Q: What does SCAN give for ordered Ge1.5Si0.5C (No. 156) (remark: doubtful: it includes the strain energy of another functional's geometry)?
A: The formation energy per atom is 0.4 eV atom⁻¹.